Compound & Space group & System & Theory & Remark & Result \\
\hline
amorphous InGaZnO4 with a low mass density of 5.53 g cm⁻³ & - & O atom (bonded to 3 In and 1 Zn; 2.95 Å from the defect) at interstitial H (charge +1; as a hydroxyl; nearest metals Zn at 2.5 Å, Ga at 2.7 Å, In at 2.8 Å, Zn at 2.9 Å and Zn at 3.0 Å) & LAK on r²SCAN geometries & such values missed their lab check; a learned potential made the glass & ¹⁷O quadrupole coupling C_Q (eQV_zz/h) -2.57 MHz \\
amorphous SiO2 surface with an OH density of 4.1 nm⁻² & - & bis(ethylbenzene)molybdenum adsorbed on a full inhibitor layer of butylphosphonic acid (bound by BuPO3H2 + OH* → PC4H10O3* + H2O; 3.4 per nm²), less one molecule per cell,, 1.45 nm² surface unit cell & rev-vdW-DF2//r²SCAN+rVV10 & not checked against measurements; a better pose may have been missed; one patch of a glass that a learned potential made; the slab has a lower form & molecular E_ads, negative for exothermic adsorption -0.72 eV \\
rutile SnO2 & P42/mnm & vacancy on O's site, neutral, averaged over directions & HSE06 (partly with r²SCAN force constants) + T-matrix and Boltzmann transport & the same calculation in r2SCAN missed its lab check; a lower structure may have been missed; this charge state may not be the stable one & lattice thermal conductivity (LTC) with 1 × 10^17 defects/cm^3 at room temperature 47.7 W/m-K; κ_lat(300 K) at a defect concentration of 1×10¹⁸ cm⁻³ 47.1 W/m-K; phonon contribution to the thermal conductivity at room temperature with 1 × 10¹⁹ defects per cm³ 43.1 W/m-K; 300 K lattice thermal conductivity at a defect density of 1E20 cm-3 28.6 W/m-K; κL at room temperature with 1 × 10²¹ defects/cm³ 11.4 W/m-K \\
2×1-reconstructed clean Si(001) surface at +1.5% biaxial in-plane strain & - & reaction SiH2Cl2(g) → SiH2Cl* + Cl* (dissociative adsorption; the two halves go to the two atoms of one dimer) at whichever two nearby dimer atoms give the lowest path (bare Si and bare Si), surface cell area 2.44 nm² & transition-state theory on HSE06-D3(BJ)//r²SCAN+rVV10 & r2SCAN+rVV10 missed its lab check on barriers; a barrierless path may exist & log10(k/s⁻¹) from the adsorbed state at 800 °C 11.5; log10(k/s⁻¹) from the adsorbed state at 1000 °C 11.5 \\